Calculated properties

Task: estimate the rVV10 result for ordered PbGe0.25Sn0.75 (space group P2).
Answer: calculated band gap 0.00 eV

Q: What does PBEsol give for Sn2Si2CGe3 (space group Pm)?
A: The ΔEf is 0.24 eV/atom.